DFT results

formula  symmetry  case  functional  surface energy [J/m²]
HfNbAlC (hafnium niobium aluminum carbide)  P-3m1, trigonal  (11-20) slab, 6.4 Å thin film  DFT-PBE  2.36